Simulation summary

HISS predicts that the (100) surface of TaSiP (space group P4/nmm) (10.2 Å film) has an E_vac − EF of 4.6 eV.

PBEsol+DMFT predicts that a neutral O vacancy (V_{O}) (3-fold site) in orthorhombic lithium iron phosphate (LiFePO4) (space group Cmcm) (supercell size: 28 atoms) has a largest persistent d-electron local moment in the paramagnet of 3.884 μ_B and a largest instantaneous d-shell magnetic moment of 3.900 μ_B.

PET-OMat-S (machine-learned potential) gives a neutral Se vacancy in BeZn3SeTe3 (space group Cm) (32-atom cell, from the pure elements) a formation energy of 3.3 eV.

hybrid DFT (HSE06) gives Se on the S site (Se_{S}) in cubic Ni3MnS4 (space group P-43m) (sublattice concentration 1/16) a density of states within about 0.4 eV of the Fermi energy of 0.366 states/eV per atom.

DFT (r2SCAN) predicts that a (110)-oriented monoclinic In5S7 surface (space group C2/m) (7.2 Å thick layer) has an ionisation energy of 5.2 eV.

DFT (PBEsol) predicts that monoclinic AuRh3Mg8 (space group C2/m) has a density of states within about 0.4 eV of the Fermi energy of 0.359 states/eV per atom and a Mg2Rh–Mg2Au mixing energy (I4/mmm endmembers as reference) of 7.259 meV per atom.

r²SCAN+D3(BJ) gives orthorhombic Nb3Sc6LiNa2N12 (space group Fmm2) a cell volume per atom of 11 A^3/atom.

DFT (PBEsol) gives the (11-20) surface of HgZn4Se2Te3 (space group R3m) (4.2 Å film) an ionisation energy of 5.5 eV.